DFT results

Compound & Space group & Case & Theory & E$_{strain}$ [meV/atom] & σ$_{uniaxial}$ (tensile > 0) [GPa] \\
\hline
Al1 As2 Ga6 In1 Sb6 & Imm2 & -2.4% [010] uniaxial strain, lateral dimensions fixed & DFT (PBE) & 4.664 & -2.209 \\
Na3LiS4 & P-6m2 & -3% uniaxial strain along [0001] & PET-MAD-S 1.6 (machine-learned potential) & 3.203 & -1.699 \\